First-principles data

| Formula | Functional | Remark | Hirshfeld charge at the Rh center of the product [e] |
|---|---|---|---|
| the gas-phase oxidative addition RhCl(CO)2 + PH3 → RhH(PH2)Cl(CO)2 | ωB97X-D3(BJ) | a species has a lower, rearranged form; the bond is only partly broken in the product | 0.18 |